We ran PET-MAD-S 1.6 (machine-learned potential) on TaSrNO2 in Ama2 and found that its ΔE (vs. C2/m phase) is -13.43 meV/atom.